Computed values

* Cu<sub>4</sub>Sn<sub>3</sub>Bi (space group Pmm2), Pb<sub>Bi</sub>, substituted fraction x = 1/4: r²SCAN+SOC electronic density of states near the Fermi level (within about 0.4 eV) 0.342 states/eV per atom